## RhPt₁₂Sb₃ (P4/mmm, no. 123)
r2SCAN results
electrons per atom (filled shells, Rh 4d): 8.2
band centre from the Fermi level (filled shells, Rh 4d): -2.23 eV
electrons per atom (filled shells, Pt 5d): 9.0
band centre from the Fermi level (filled shells, Pt 5d): -3.51 eV
electrons per atom (filled shells, Sb 5s): 1.7
band centre from the Fermi level (filled shells, Sb 5s): -10.39 eV